First-principles data

revTPSS predicts that hcp metallic silver (hexagonal close-packed starting structure) (remark: doubtful: it includes the strain energy of another functional's geometry) has an energy relative to the R-3m structure of 2.68 meV/atom.

GGA-PBEsol gives Al2 As3 Ga1 (I-4m2) ([001] axis strained by +2%, remaining dimensions unchanged) a lowest optical phonon at the zone centre (negative if imaginary) of 78.97 cm⁻¹.

PBE+D3(BJ) predicts that MoPtS4 (P2/m) has a density of 6.490 g/cm³, a mean distance to the nearest neighbour of 2.404 Å, a lattice constant a of 5.092 Å, a lattice constant b of 3.385 Å, a lattice constant c of 6.225 Å and a β of the conventional cell of 91.16 °.

GGA-PBE predicts that rhombohedral bismuth iron oxide ((0001) plane strained biaxially by -2.25%) (remark: doubtful) has a mean electron effective mass of 6.11 m_e.

GGA-PBE predicts that B32 lithium aluminide ((111) plane strained biaxially by -1%) has a lowest optical phonon at the zone centre (negative if imaginary) of 275.3 cm⁻¹.

HSE06@PBE predicts that SnSSe (Cm) has a computed smallest direct gap of 1.578 eV.

GGA-PBE gives P1 Pb1 Te1 Y1 (P4/mmm) an elastic constant C44 of 18.81 GPa, a Poisson's ratio (Hill average) of 0.256, a longitudinal speed of sound in a polycrystal of 4.005 km/s, a transverse speed of sound in a polycrystal of 2.295 km/s and an elastic Debye temperature of 247.2 K.

GGA-PBEsol predicts that HfZr5N6 (P-6m2) (+1% biaxial strain in the (10-10) plane) has a volume of 12 Å³/atom.

GGA-PBE gives Ba2 Nb1 O6 Ru1 (P4/mmm) a formation energy of -2.4 eV/atom.

rev-vdW-DF2 gives Mo1 Se1 Te1 (P-6m2) ((0001) plane strained biaxially by +2%) (remark: doubtful) an energy relative to the unstrained cell of 9.500 meV/atom.

GGA-PBEsol predicts that Cd1 S8 Zn7 (P3m1) has a computed smallest direct gap of 1.422 eV.

rev-vdW-DF2 gives Se2 Te6 V1 W3 (Pm) a density of states within about 0.4 eV of the Fermi level of 0.386 states/eV per atom.

GGA-PBEsol predicts that barium aluminum tantalate (Fm-3m) has a shear modulus (Hill average) of 104.6 GPa, a Young's modulus (Hill average) of 261.9 GPa, a Poisson's ratio (Hill average) of 0.252, a longitudinal speed of sound in a polycrystal of 6.407 km/s and a transverse speed of sound in a polycrystal of 3.691 km/s.

r2SCAN+SOC gives Bi1 Cd2 (P6_3/mmc) (P = 3 GPa) (remark: doubtful) a density of states within about 0.2 eV of the Fermi level of 0.466 states/eV per atom.

GGA-PBEsol gives zinc-blende SiGe (F-43m) an energy relative to the Cm structure of 5.83 meV/atom.

GGA-PBEsol gives Al1 Ga4 In1 P6 (R3) ((0001) plane strained biaxially by +1%) (remark: doubtful) a mean electronic relative permittivity of 10.30 and a long-wavelength refractive index (mean over directions) of 3.209.